Calculated properties

Calculations on Bi₅Ga₃Cl₁₂ (R3̄c, rhombohedral) with r2SCAN+rVV10 shifted to the HSE06 gap yield a computed absorption onset energy minus bandgap of 0.06 eV, an optical absorption edge at 10 μm⁻¹ (direct transitions only) of 2.50 eV, a direct-transition absorption coefficient α(589 nm) of 0.00 per μm and a photovoltaic efficiency limit of a 0.5 μm film from direct optical transitions of 12.3 %.
Calculations on KNaCdTe2 (I-4m2) with r2SCAN+rVV10 shifted to the HSE06 gap yield a computed absorption onset energy minus bandgap of 0.08 eV, an optical absorption edge at 10 μm⁻¹ (direct transitions only) of 2.81 eV, a direct-transition absorption coefficient α(589 nm) of 2.1 per μm and a photovoltaic efficiency limit of a 0.5 μm film from direct optical transitions of 23.8 %.
With r2SCAN shifted to the HSE06 gap + spin-orbit coupling, we obtain for LaNpO₅ (C2/c, monoclinic) a computed absorption onset energy minus bandgap of 0.24 eV, an optical absorption edge at 10 μm⁻¹ (direct transitions only) of 3.94 eV, a direct-transition absorption coefficient α(589 nm) of 0.00 per μm and a photovoltaic efficiency limit of a 0.5 μm film from direct optical transitions of 5.4 %.
Calculations on Fr2HgF5 (P4/mmm) with r2SCAN shifted to the HSE06 gap yield a computed absorption onset energy minus bandgap of 0.58 eV, an optical absorption edge at 10 μm⁻¹ (direct transitions only) of 2.25 eV, a direct-transition absorption coefficient α(589 nm) of 0.00 per μm and a photovoltaic efficiency limit of a 0.5 μm film from direct optical transitions of 3.8 %.
With r2SCAN+U shifted to the HSE06 gap, we obtain for Sr₂YFe₃O₈ (P4/mmm, tetragonal) a computed absorption onset energy minus bandgap of 0.88 eV, an optical absorption edge at 10 μm⁻¹ (direct transitions only) of 4.13 eV, a direct-transition absorption coefficient α(589 nm) of 0.00 per μm and a photovoltaic efficiency limit of a 0.5 μm film from direct optical transitions of 1.6 %.
With r2SCAN shifted to the HSE06 gap, we obtain for ScPaV₂O₈ (I4̄, tetragonal) a computed absorption onset energy minus bandgap of 0.15 eV, an optical absorption edge at 10 μm⁻¹ (direct transitions only) of 2.45 eV, a direct-transition absorption coefficient α(589 nm) of 0.00 per μm and a photovoltaic efficiency limit of a 0.5 μm film from direct optical transitions of 15.0 %.
Calculations on RaMn2O3 (Immm) with r2SCAN+U shifted to the HSE06 gap yield a computed absorption onset energy minus bandgap of 0.96 eV, an optical absorption edge at 10 μm⁻¹ (direct transitions only) of 4.67 eV, a direct-transition absorption coefficient α(589 nm) of 0.00 per μm and a photovoltaic efficiency limit of a 0.5 μm film from direct optical transitions of 2.4 %.
Calculations on Rb₆AlSb₃ (P2₁/m, monoclinic) with r2SCAN+rVV10 shifted to the HSE06 gap yield a computed absorption onset energy minus bandgap of 0.43 eV, an optical absorption edge at 10 μm⁻¹ (direct transitions only) of 1.78 eV, a direct-transition absorption coefficient α(589 nm) of 14 per μm and a photovoltaic efficiency limit of a 0.5 μm film from direct optical transitions of 21.0 %.
Calculations on NaSr2BiO (P4/mmm) with r2SCAN+rVV10 shifted to the HSE06 gap yield a computed absorption onset energy minus bandgap of 0.12 eV, an optical absorption edge at 10 μm⁻¹ (direct transitions only) of 2.14 eV, a direct-transition absorption coefficient α(589 nm) of 9.6 per μm and a photovoltaic efficiency limit of a 0.5 μm film from direct optical transitions of 26.5 %.
Calculations on FrI₂F (P4/mmm, tetragonal) with r2SCAN+rVV10 shifted to the HSE06 gap yield a computed absorption onset energy minus bandgap of 1.29 eV, an optical absorption edge at 10 μm⁻¹ (direct transitions only) of 3.56 eV, a direct-transition absorption coefficient α(589 nm) of 0.00 per μm and a photovoltaic efficiency limit of a 0.5 μm film from direct optical transitions of 3.0 %.
With r2SCAN shifted to the HSE06 gap, we obtain for Bi₄NiS₇ (C2/m, monoclinic) a computed absorption onset energy minus bandgap of 0.13 eV, an optical absorption edge at 10 μm⁻¹ (direct transitions only) of 2.36 eV, a direct-transition absorption coefficient α(589 nm) of 4.2 per μm and a photovoltaic efficiency limit of a 0.5 μm film from direct optical transitions of 22.6 %.
Calculations on Co₂PaOsO₈ (Cmmm, orthorhombic) with r2SCAN+U shifted to the HSE06 gap yield a computed absorption onset energy minus bandgap of 0.28 eV, an optical absorption edge at 10 μm⁻¹ (direct transitions only) of 1.74 eV, a direct-transition absorption coefficient α(589 nm) of 24 per μm and a photovoltaic efficiency limit of a 0.5 μm film from direct optical transitions of 24.8 %.